crystal	space group	case	theory	remark	result
Sc2PSe	Pmmn	+1.5% biaxial strain in the (001) plane	HSE12	-	V/N 20 Å^3/atom
Cr4AgZnSe8	F-43m	-	optPBE-vdW	-	average DOS within approximately ±0.4 eV of the Fermi level 0.348 states/eV per atom; spin polarization near EF 68.71 %; maximum atom-resolved spin moment 2.919 Bohr magnetons
HfZrTa4Mo2C6	Pm	-	GGA-PBEsol	-	average DOS within approximately ±0.4 eV of the Fermi level 0.324 states/eV per atom
InAl5Sb6	Pm	+1% (001) biaxial strain	GGA-PBEsol	-	V/N 31 Å^3/atom
brownmillerite Sr2In2O5	Ima2	-1.5% uniaxial strain along [010]	HSE	-	computed Eg 2.3 eV
Mn2FeCoC4	I-4	-	HSE	doubtful	V/N 10 Å^3/atom
Ag5CoAl4	P4/mmm	-	BEEF-vdW	-	net spin moment 0.1 μB/atom
LiYbAu2P2	P-3m1	-	GGA-PBEsol	-	polycrystalline shear modulus in the Voigt-Reuss-Hill approximation 23.31 GPa; E_VRH 62.04 GPa; elastic stiffness coefficient c11 175.5 GPa; elastic stiffness coefficient c12 103.0 GPa; elastic stiffness coefficient c13 43.06 GPa; elastic stiffness coefficient c33 37.35 GPa